Computed values

According to r²SCAN + SOC, Fe6ZnP4 (space group Amm2) has an anisotropy constant K of 0.11 MJ/m³ and a magnetic anisotropy energy (MAE) of 0.014 meV per magnetic atom.
At the r²SCAN + SOC level, FeCo₂GaN (space group P4/mmm, tetragonal) shows an anisotropy constant K of -0.59 MJ/m³ and a magnetic anisotropy energy (MAE) of -0.064 meV per magnetic atom.
According to r²SCAN + SOC, NiPd8Ga2 (space group C2/m) has an anisotropy constant K of 0.20 MJ/m³ and a magnetic anisotropy energy (MAE) of 0.20 meV per magnetic atom.
At the r²SCAN + SOC level, Ag₂FeF₅ (space group Immm, orthorhombic) shows an anisotropy constant K of 0.075 MJ/m³ and a magnetic anisotropy energy (MAE) of 0.051 meV per magnetic atom.
At the r²SCAN + SOC level, Hf₂CoRh (space group P4/mmm, tetragonal) shows an anisotropy constant K of 0.76 MJ/m³ and a magnetic anisotropy energy (MAE) of 0.31 meV per magnetic atom.
According to r²SCAN + SOC, ScV₂Ru₃ (space group P4/mmm, tetragonal) has an anisotropy constant K of 0.031 MJ/m³ and a magnetic anisotropy energy (MAE) of 0.0082 meV per magnetic atom.
According to r²SCAN + SOC, YMnAu₄ (space group P4/mmm, tetragonal) has an anisotropy constant K of -0.11 MJ/m³ and a magnetic anisotropy energy (MAE) of -0.075 meV per magnetic atom.
At the r²SCAN + SOC level, Pd₁₅PtCu₄ (space group P4/mmm, tetragonal) shows an anisotropy constant K of -0.44 MJ/m³ and a magnetic anisotropy energy (MAE) of -0.11 meV per magnetic atom.
According to r²SCAN + SOC, Sc6FeS2 (space group P-62m) has an anisotropy constant K of -0.14 MJ/m³ and a magnetic anisotropy energy (MAE) of -0.14 meV per magnetic atom.
At the r²SCAN + SOC level, Ni₅Pt₃ (space group P4/mmm, tetragonal) shows an anisotropy constant K of -0.64 MJ/m³ and a magnetic anisotropy energy (MAE) of -0.080 meV per magnetic atom.
At the r²SCAN + SOC level, LaNi₄Ag (space group P6̄m2, hexagonal) shows an anisotropy constant K of -0.16 MJ/m³ and a magnetic anisotropy energy (MAE) of -0.023 meV per magnetic atom.
At the r²SCAN + SOC level, LaFe₁₀Si₂ (space group Immm, orthorhombic) shows an anisotropy constant K of 0.32 MJ/m³, a magnetic anisotropy energy (MAE) of 0.035 meV per magnetic atom, an anisotropy field of 0.50 T, a hardness parameter κ of 0.39 and a theoretical limit of the magnetic energy product (BH)_max of 451 kJ/m³.